Calculated properties

Compound & Space group & Functional & Remark & Net moment [μB/atom] \\
\hline
Li₂HgSn & P4/mmm & LDA & - & 0.00 \\
Li₃Fe₂O₅ & Immm & r²SCAN & - & 0.00 \\
RuOsB2 & P-3m1 & r²SCAN & - & 0.00 \\
ZrVSi & P4/nmm & r²SCAN & - & 0.00 \\
ThPtSi₃ & I4mm & PBEsol & - & 0.00 \\
Zn₂BeH₂F₄ & C2 & HSE06+D3 & - & 0.00 \\
BaThTe₄ & C2/m & r²SCAN+rVV10 & - & 0.00 \\
TlCaF3 & Pnma & r²SCAN & - & 0.00 \\
TlBiF4 & R-3m & r²SCAN+rVV10 & - & 0.00 \\
gold cyanide & R3m & r²SCAN & - & 0.00 \\
Hf₆CoTe₂ & P6̄2m & r²SCAN+rVV10 & - & 0.00 \\
Ba3SrPtHg3 & R-3m & r²SCAN+rVV10 & - & 0.00 \\
YTl₂O & P4/nmm & r²SCAN+rVV10 & - & 0.00 \\
Bi₄Re₂O₁₃ & P1 & r²SCAN+rVV10 & - & 0.00 \\
BWO & Fmm2 & r²SCAN+U & - & 0.00 \\
NiSi2P3 & Imm2 & r²SCAN & - & 0.00 \\
Y₃Zr₂Sn₃Si & P6₃/mcm & r²SCAN & - & 0.00 \\
BaCu & P6₃/mmc & r²SCAN & - & 0.00 \\
BeP2O6 & C2/m & r²SCAN+rVV10 & - & 0.00 \\
ZrBeSi & I4₁md & r²SCAN & - & 0.00 \\
CaPd₂H & Fd3̄m & r²SCAN & - & 0.00 \\
orthorhombic perovskite barium hafnium sulfide & - & r²SCAN+rVV10 & - & 0.00 \\
SO2 & Aea2 & r²SCAN+rVV10 & - & 0.00 \\
SnI₂Cl₆ & P1̄ & rev-vdW-DF2 & - & 0.00 \\
NaMn2SbSe & I4mm & r²SCAN & - & 0.00 \\
HfSiS & P4/nmm & r²SCAN+rVV10 & - & 0.00 \\
NdTiNbO₆ & P2₁2₁2₁ & r²SCAN & 4f moments left out & 0.00 \\
RbCuO & I4/mmm & rev-vdW-DF2 & - & 0.00 \\
ZnThTeO₆ & P312 & HSE06 & - & 0.00 \\
TiO(SeO₃) & P1̄ & r²SCAN & - & 0.00 \\
PdSi₃As₄ & I4̄2m & r²SCAN+rVV10 & - & 0.00 \\
Au₄Zn₃Al₅ & P4̄3m & r²SCAN & - & 0.00 \\